Simulation summary

According to r2SCAN+D3(BJ), Zr4I4Br3Cl (space group #1) has a mean distance from Br to its 3 nearest neighbours of 2.815 Å.